- single gas-phase pair of neutral Ni atoms, lowest electronic state identified: scalar-relativistic r2SCAN HOMO level at 0.6 Å separation -5.43 eV, HOMO level at 0.7 Å separation -5.50 eV, HOMO level at 0.8 Å separation -4.51 eV, HOMO level at 0.9 Å separation -5.06 eV, HOMO level at 1 Å separation -4.79 eV, HOMO level at 1.1 Å separation -4.05 eV